DFT results

A Ge atom (bonded to 2 Cl, and to O of the surface) of intact adsorbed GeCl2 on hydroxylated α-Al2O3(0001) termination with 15.3 μ-OH/nm² (θ = 0.73 nm⁻²) was studied in r2SCAN+rVV10, where its shortest Ge-Cl bond distance equals 2.29 angstrom, its d_max(Ge–Cl) equals 2.32 angstrom, its interatomic distance of the Ge-O bond (adsorbate to substrate) equals 2.05 angstrom and its vertical distance above the highest heavy atom of the adsorbate-free surface equals 2.1 angstrom.
Within PW6B95-D3(BJ)//ωB97X-D3(BJ), the gas-phase reaction MoOF4 + Si(OCH3)(OSiH3)3 → MoO(OSi(OSiH3)3)F3 + CH3F (second reactant: a molecular model of a methoxy group; surface modeled: silica) (remark: not checked against measurements; the new group bends back onto the metal, which a surface may not allow) is found to have an enthalpy change from reactants to products at 298 K of -24.3 kJ mol⁻¹.
HCOOH adsorbed on amorphous SiO2 functionalized with Si-CH3 groups at 4.1 per nm² (coverage 0.69 per nm², reacted: C2H5O2 (with CH3 from the surface, on Si)) was studied in ωB97M-V//r2SCAN+rVV10 (remark: not checked against measurements; one small patch, and a learned potential made the glass; other products may be lower), where its reactive adsorption energy relative to the gas-phase molecule (negative = exothermic) equals -1.26 eV.
Within scalar-relativistic ωB97M-V, the sulfur–niobium neutral-atom pair in isolation (lowest state found, referenced to the free atoms) (remark: not checked against measurements) is found to have an interaction energy ΔE_int at 0.5 Å of 1226.8 eV, an interaction energy ΔE_int at 0.6 Å of 702.5 eV, an interaction energy ΔE_int at 0.7 Å of 435.2 eV, an interaction energy ΔE_int at 0.8 Å of 278.6 eV, an interaction energy ΔE_int at 0.9 Å of 178.2 eV and an interaction energy ΔE_int at 1 Å of 112.9 eV.
an isolated pair of neutral N and Au atoms (lowest electronic state found, relative to the separate atoms) was studied in scalar-relativistic LDA (remark: not checked against measurements), where its interaction energy ΔE_int at 1.1 Å equals 28.34 eV, its interaction energy ΔE_int at 1.2 Å equals 14.89 eV, its interaction energy ΔE_int at 1.3 Å equals 6.706 eV, its interaction energy ΔE_int at 1.4 Å equals 1.840 eV, its interaction energy ΔE_int at 1.5 Å equals -0.934 eV and its interaction energy ΔE_int at 1.6 Å equals -2.405 eV.
Within r2SCAN+rVV10, 1,3-dimethylimidazol-2-ylidene adsorbed on β-Si3N4(0001) with 6.0 F and 6.0 NH per nm² (associative (non-dissociative) adsorption at 0.67 nm⁻²) is found to have a net Bader charge of the adsorbate of 0.08 e and a ΔE_vac on adsorption of -0.66 eV.
A silicon–hydrogen defect pair (Si_{Ge}–H_{i}) in diamond-cubic Ge (at the measured lattice, charge +1, C3v symmetry, local vibrational mode: the 2nd highest of 4, 2-fold degenerate) was studied in RPBE, where its harmonic frequency calculated in the 64-atom host supercell with one k-point equals 410 1/cm.
Within r2SCAN+rVV10, polar orthorhombic (Pca21) ZrO2 with Sc on 6.25% of the cation sites, compensating vacancies on 1.56% of the O sites and uncompensated vacancies on 1.56% of the O sites (stress-free, one quasi-random Zr30Sc2O62 cell, uniform polarization reversal with the polar and spacer layers swapping roles) is found to have a mean anion displacement relative to the cations of 0.551 angstrom and a path-averaged Z* per anion of -2.10 e.
Within scalar-relativistic CCSD(T), an isolated pair of neutral Se and Os atoms (lowest electronic state found, relative to the separate atoms) (remark: not checked against measurements) is found to have an interaction energy ΔE_int at 0.5 Å of 3056.8 eV, an interaction energy ΔE_int at 0.6 Å of 1594.7 eV, an interaction energy ΔE_int at 0.7 Å of 889.2 eV, an interaction energy ΔE_int at 0.8 Å of 528.2 eV, an interaction energy ΔE_int at 0.9 Å of 325.5 eV and an interaction energy ΔE_int at 1 Å of 204.0 eV.
the reaction in which Cl2 oxidizes the Si-Si bond of the silicon model cluster Si(OH)3-SiH3 in water (one-step oxidation, [etchant] = 1 M, 3 extra explicit H2O) was studied in DLPNO-CCSD(T)/CBS//B3LYP-D4 plus ωB97M-V/SMD solvation (remark: this method missed its lab check; the change with temperature is unreliable), where its common logarithm of the transition-state theory (TST) rate per bond per second in 1 molar etchant at 80 °C equals -1.3.
Within r2SCAN + transition-state theory with r2SCAN vibrations, a single silicon atom adsorbed on the Lu/Si-terminated (001) face of LuSi in the CrB structure (ideal bulk termination) (remark: this method missed its lab check on pure metals' adatoms; this ideal face wouldn't be stable in equilibrium) is found to have a log10 D_defect (cm²/s) at 300 °C, ∥ [100] of -15.1.
the Si-terminated C54 TiSi2(111) slab with I substituted at one Si site 0.6 Å below the surface (c > b > a cell setting, I does not stay on the site when relaxed) was studied in RPBE on rescaled rev-vdW-DF2 geometries (remark: the same calculation in rev-vdW-DF2 missed its lab check on pure metals; the clean surface is partly reconstructed), where its reaction energy for substituting I for Si, consuming HI(g) and yielding ½ H2(g) and Si(s) equals -0.30 eV and its solute segregation energy (zero at the corresponding site 4.4 Å deep, negative where this site is more stable) equals -3.51 eV.